First-principles data

When B2Ir3Lu (space group P6/mmm) is calculated with r2SCAN with spin–orbit coupling (remark: The undoped crystal's own electrons and holes change the coefficient by 10 μV/K or more up to 10²¹ per cm³ at 300 K, up to 10²¹ at 600 K and up to 10²¹ at 900 K, and the second set's often at heavier doping and lower temperature too. Those values, of which some even have their sign reversed, hang on the overlap, and on giving electrons and holes the same relaxation time. r2SCAN can close a real gap), the carrier concentration n = p in the undoped material at 300 K is 2.4e+21 per cm³, the carrier concentration n = p in the undoped material at 600 K is 2.5e+21 per cm³ and the carrier concentration n = p in the undoped material at 900 K is 2.7e+21 per cm³.
When CdCu2S3SeSi (space group Cm) is calculated with r2SCAN meta-GGA, the maximum thickness-shear-mode (TSM) coupling coefficient k² is 2.5 %, the max. e31,f (clamped film) is 0.30 C/m2 and the maximum piezoelectric energy-harvesting figure of merit (FOM) is 1.0 GPa.
We ran HSE06 with spin–orbit coupling on mobile electrons in BiIrP (space group P21/c) and found that its thermopower at 300 K for a doping level of 1e+18 cm⁻³ is -478 μV/K, its thermopower at 300 K for a doping level of 1e+19 cm⁻³ is -280 μV/K, its thermopower at 300 K for a doping level of 1e+20 cm⁻³ is -96 μV/K and its thermopower at 300 K for a doping level of 1e+21 cm⁻³ is -41 μV/K.
We ran r2SCAN+rVV10 on I5KPb2 (space group I4/mcm) and found that its highest phonon frequency ω_max is 123 cm⁻¹, its highest LO phonon frequency at Γ is 121 cm⁻¹, its average phonon frequency is 64 cm⁻¹, its Debye temperature ΘD based on the mean phonon frequency ⟨ω⟩ is 123 K, its maximum phonon gap width Δω_max is 0 cm⁻¹ and its zero-point vibrational energy (ZPVE) is 11.9 meV per atom.